DFT results

| Compound | Case | Functional | Remark | Energy change per molecule on reaction of the gas with the uncoated surface (negative if energy is released) [eV] |
|---|---|---|---|---|
| adsorbate-free Cu(100) surface | ordered monolayer of the phosphonic acid C18H39O3P (R-PO(OH)2 → RPO3H* + ½ H2, R = octadecyl), areal density 5.26 nm⁻², 2-molecule supercell | optB88-vdW on rev-vdW-DF2 geometries | not checked against measurements; a proton has passed between the heads, so the equation gives their average form | -3.96 |